Compound & Space group & Method & Birefringence & Refractive index \\
\hline
TlPt2S3 & P-3m1 & r2SCAN, of the electrons alone, at long wavelengths & 0.138 & 3.814 \\
rhombohedral ScLaN2 & R-3m, No. 166 & r2SCAN, of the electrons alone, at long wavelengths & 0.249 & 3.542 \\